Calculated properties

formula  case  functional  remark  result
InGaZnO4 in the amorphous phase  O atom (bonded to 3 In and 1 Ga; 3.40 Å from the defect) at an O vacancy holding one H (charge -1; as H on metal; the missing O was bonded to 3 In and 1 Ga; nearest metals In at 1.6 Å, In at 1.8 Å, In at 2.2 Å, Zn at 3.5 Å and Ga at 3.6 Å)  r²SCAN  such values missed their lab check; a learned potential made the glass; metals trap two of the electrons, and in HSE06 such forms are almost never as stable as charge +1  quadrupole coupling C_Q of ¹⁷O 1.58 MHz; field-gradient asymmetry η 0.81
amorphous 4:1:1 indium-gallium-zinc oxide  O atom (bonded to 2 In and 1 Ga; 1.52 Å from the defect) at interstitial H (charge -1; as a hydroxyl; nearest metals In at 2.6 Å, In at 2.6 Å, Zn at 2.7 Å, In at 2.8 Å and In at 2.8 Å)  LAK on r²SCAN geometries  such values missed their lab check; a learned potential made the glass; metals trap two of the electrons, and in HSE06 such forms are almost never as stable as charge +1  quadrupole coupling C_Q of ¹⁷O 3.31 MHz
amorphous 1:1:2 indium-gallium-zinc oxide  O atom (bonded to 1 In and 3 Zn; to 1 In, 1 Ga and 2 Zn without the defect; 2.35 Å from the defect) at an O vacancy (charge +2; the missing O was bonded to 1 In, 1 Ga and 2 Zn; nearest metals Zn at 1.8 Å, In at 2.3 Å, Zn at 2.5 Å, Zn at 3.0 Å and Ga at 3.1 Å)  LAK on r²SCAN geometries  such values missed their lab check; a learned potential made the glass; includes a lasting rearrangement of the glass  quadrupole coupling C_Q of ¹⁷O -2.82 MHz
amorphous Ga-Zn mixed oxide with a molar Ga-to-Zn ratio of 5:1  O atom (bonded to 3 Ga; 2.67 Å from the defect) at interstitial H (charge -1; as H on metal; nearest metals Ga at 1.6 Å, Ga at 2.4 Å, Ga at 2.9 Å, Ga at 3.0 Å and Zn at 3.1 Å)  HSE06 on r²SCAN geometries  such values missed their lab check; a learned potential made the glass; usually not the lowest form at this charge  quadrupole coupling C_Q of ¹⁷O 4.04 MHz
amorphous 2:1:2 indium-gallium-zinc oxide  O atom (bonded to 2 In and 1 Zn; to 2 In and 2 Zn without the defect; 3.62 Å from the defect) at an O vacancy holding two H (charge +2; as one H on metal and a hydroxyl; the missing O was bonded to 1 In, 1 Ga and 2 Zn; nearest metals Zn at 1.8 Å, Zn at 2.0 Å, Ga at 2.2 Å, In at 2.9 Å and Zn at 3.3 Å)  HSE06 on r²SCAN geometries  such values missed their lab check; a learned potential made the glass  quadrupole coupling C_Q of ¹⁷O 4.89 MHz
amorphous 4:2:3 indium-gallium-zinc oxide  O atom (bonded to 1 In and 3 Zn at 2.00 to 2.21 Å), quenched structure 2, no defects  r²SCAN with semicore states  such values missed their lab check; a learned potential made the glass  quadrupole coupling C_Q of ¹⁷O -3.22 MHz
amorphous 3:2:1 indium-gallium-zinc oxide  O atom (bonded to 1 In and 2 Ga; 2.62 Å from the defect) at an O vacancy holding one H (charge +1; as H on metal; the missing O was bonded to 2 In and 2 Ga; nearest metals In at 2.0 Å, Ga at 2.3 Å, In at 2.3 Å, Ga at 2.4 Å and In at 2.9 Å)  HSE06 on r²SCAN geometries  such values missed their lab check; a learned potential made the glass  quadrupole coupling C_Q of ¹⁷O 4.02 MHz
amorphous In-Zn mixed oxide with a molar In-to-Zn ratio of 2:1  O atom (bonded to 3 In and 1 Zn; 3.58 Å from the defect) at an O vacancy (charge +2; the missing O was bonded to 3 In; nearest metals In at 2.1 Å, In at 2.6 Å, In at 3.4 Å, In at 3.5 Å and In at 3.5 Å)  LAK on r²SCAN geometries  such values missed their lab check; a learned potential made the glass  quadrupole coupling C_Q of ¹⁷O 4.48 MHz
amorphous 3:1:1 indium-gallium-zinc oxide  O atom (bonded to 3 In and 1 Ga; 3.20 Å from the defect) at interstitial H (charge -1; as a hydroxyl; nearest metals Ga at 2.3 Å, In at 2.5 Å, In at 2.5 Å, In at 2.8 Å and Ga at 2.9 Å)  r²SCAN  such values missed their lab check; a learned potential made the glass; it may ionize in a larger cell; metals trap two of the electrons, and in HSE06 such forms are almost never as stable as charge +1; includes a lasting rearrangement of the glass  quadrupole coupling C_Q of ¹⁷O -3.32 MHz; field-gradient asymmetry η 0.50
amorphous In-Zn mixed oxide with a molar In-to-Zn ratio of 1:1  O atom (bonded to 2 In and 2 Zn; 2.54 Å from the defect) at an O vacancy holding two H (charge 0; as two H on metals; the missing O was bonded to 2 In and 1 Zn; nearest metals Zn at 1.9 Å, In at 2.0 Å, In at 2.1 Å, In at 3.1 Å and In at 3.4 Å)  HSE06 on r²SCAN geometries  such values missed their lab check; a learned potential made the glass; includes a lasting rearrangement of the glass  quadrupole coupling C_Q of ¹⁷O -2.34 MHz
amorphous In-Zn mixed oxide with a molar In-to-Zn ratio of 1:3  O atom (bonded to 2 In and 2 Zn at 2.09 to 2.17 Å), quenched structure 1, no defects  HSE06 on r²SCAN geometries  such values missed their lab check; a learned potential made the glass  quadrupole coupling C_Q of ¹⁷O 4.54 MHz
amorphous 1:1:4 indium-gallium-zinc oxide  O atom (bonded to 1 In and 3 Zn; 3.44 Å from the defect) at interstitial H (charge +1; as a hydroxyl; nearest metals Zn at 2.4 Å, Ga at 2.5 Å, Zn at 2.7 Å, Zn at 2.7 Å and Zn at 2.7 Å)  HSE06 on r²SCAN geometries  such values missed their lab check; a learned potential made the glass; includes a lasting rearrangement of the glass  quadrupole coupling C_Q of ¹⁷O 2.14 MHz